When Sc2RuInC (P4/mmm) is calculated with r2SCAN meta-GGA, the second-order elastic constant C11 is 243 GPa, the second-order elastic constant C12 is 33.7 GPa, the second-order elastic constant C13 is 87.2 GPa, the second-order elastic constant C33 is 368 GPa, the second-order elastic constant C44 is 70.5 GPa and the second-order elastic constant C66 is 43.7 GPa.

We ran r2SCAN meta-GGA on AgZnAl (Imm2) and found that its second-order elastic constant C44 is 71.8 GPa, its second-order elastic constant C55 is 60.7 GPa and its second-order elastic constant C66 is 29.2 GPa.